Crystal	Symmetry	System	Functional	Result
CuNb2BSe2	P3m1, No. 156	-	r2SCAN	shear modulus 69 GPa; Young's modulus 177 GPa
IO2F (iodine dioxide fluoride)	Pca21, No. 29	-	r2SCAN+D4	magnetic moment 0.0 μB per atom
Pd5Zn5Sb	P3m1, No. 156	-	r2SCAN+rVV10	magnetic moment 0.0 μB per atom
NaCuSb2	Pna21, No. 33	temperature: 300	derived from AMSET without the carriers' screening of phonons (r2SCAN's bands fitted to HSE06's, with spin-orbit coupling), and from the phonons' Boltzmann equation (r2SCAN)	peak figure of merit with electrons at 900 K for the lattice scaled from 300 K 3.19
ZnSi2Se	R3m, No. 160	temperature: 300, grain: 20	Boltzmann equation in PET-MAD, on a structure that the potential relaxed and DFT didn't	mean lattice thermal conductivity at 300 K by the Boltzmann equation in a learned potential 24.91 W/(m K); lattice thermal conductivity in its best direction at 300 K by the Boltzmann equation in a learned potential 27.68 W/(m K); lattice thermal conductivity in its worst direction at 300 K by the Boltzmann equation in a learned potential 19.38 W/(m K); ratio of the best direction's lattice thermal conductivity to the worst's at 300 K by the Boltzmann equation in a learned potential 1.43; mean lattice thermal conductivity with one isotope of each element at 300 K by the Boltzmann equation in a learned potential 26.68 W/(m K); mean width of the phonons, as a share of their frequency, at 300 K by the Boltzmann equation in a learned potential 0.64 %
RhBi3	Pnma	-	r2SCAN+rVV10	bulk modulus 50 GPa
V2Mo2O11	P1, No. 1	-	r2SCANh	magnetic moment 0.0 μB per atom
BiSb3As6	R3m, No. 160	-	HSE06+D3	computed band gap 0.0 eV
SnGeO4	P2/c	(111) surface	r2SCAN	surface energy 1.4 J/m²
Cd2GaSbS2	Cmc21, No. 36	bands: hse06, direction: fastest, kelvin: 300, field: 100, length: 50	ensemble Monte Carlo (on r2SCAN's valleys corrected by HSE06)	maximum drift velocity of electrons 2.08 10⁷ cm/s; field at which electrons reach 90% of their maximum velocity 18 kV/cm; field at the electrons' peak velocity 24 kV/cm; fall of the electrons' velocity between the field of its maximum and twice that field 38 %; drift velocity of electrons at 100 kV/cm 0.76 10⁷ cm/s; mean energy of electrons at 100 kV/cm 0.952 eV
Han purple (BaCuSi2O6)	I4/mmm, No. 139	-	r2SCAN+U	magnetic moment 0.0 μB per atom
Sr3Ca2Ge2N6	C2/c	-	HSE06	volume 16 Å³ per atom